DFT results

r2SCAN+rVV10 predicts that C13H4F5N (space group P-1) has an energy above hull of 323 meV/atom, a cohesive energy of 5.55 eV/atom and a density of 1.87 g/cm³.